According to GFN1-xTB (tight binding), a neutral Ge vacancy (next to 1 Ge, 2 Si and 1 Sn) in Si4Ge3Sn [Cmm2] (32-atom cell) has a calculated E_gap (HOMO-LUMO) of 0.000 eV.
At the SG4 level, ordered Cs0.375Na0.625Te [Cm] (remark: doubtful: the cells may differ in a second way, such as a distortion that only some of them made, so their differences needn't come from the stated change) shows an effective mass of electrons of 0.35 mₑ.